r²SCAN predicts that Nb 3d in M-Nb<sub>2</sub>O<sub>5</sub> (reference: niobium, in space group 229) has a core-level binding energy referenced to the VBM of 205.01 eV, a BE shift of 2.71 eV, an initial-state contribution to the core-level shift of 0.87 eV and a relaxation contribution to the binding energy shift of 1.85 eV.
r²SCAN gives orthorhombic calcium manganese tungsten nitride (Ca<sub>2</sub>MnWN<sub>4</sub>) [Pmn2<sub>1</sub>, no. 31] (at 600 K) a median mean free path of heat carriers of 27 nm, a median speed of heat-carrying phonons of 2.9 km s⁻¹ and a median relaxation time of heat-carrying phonons of 8.4 ps.